Simulation summary

## hexagonal GaN, Mg atom occupying a Ga lattice site complexed with a Fe atom occupying a Ga lattice site, charge -1, spin 5/2, about Cs symmetry, nucleus: N with 3 Ga at 1.94 Å and 1 Fe at 1.98 Å, 1.98 Å from the atom with the most spin, mean of 2 alike
r2SCAN on HSE06 geometries results
¹⁴N quadrupole coupling constant e²qQ/h: -0.84 MHz
integrated spin magnetization in the atom's Voronoi volume: 0.175 electrons

## wurtzite AlN (P6_3mc, No. 186), Y atom occupying an Al lattice site, charge +1, spin 1/2, about Cs symmetry, nucleus: N with 3 Al at 1.91 to 1.96 Å and 1 Y at 2.21 Å, with the most spin
r2SCAN on HSE06 geometries results
¹⁴N quadrupole coupling constant e²qQ/h: 3.78 MHz
integrated spin magnetization in the atom's Voronoi volume: 0.580 electrons

## hexagonal BN, vacancy on the B sublattice complexed with a Si atom occupying a B lattice site, at the measured lattice, charge -1, spin 1/2, about C1 symmetry, nucleus: N with 2 B at 1.40 Å, with the most spin
r2SCAN on HSE06 geometries results
¹⁴N quadrupole coupling constant e²qQ/h: 1.99 MHz
integrated spin magnetization in the atom's Voronoi volume: 0.591 electrons